Computed values

Formula & Symmetry & Case & Method & Remark & Substitution energy [eV] \\
\hline
SrRh2Sn2 & Cmme & Sb substituting for Sn (5-fold site), 1 in 12 & r2SCAN+SOC & doubtful: it includes the strain energy of another functional's geometry & -0.32 \\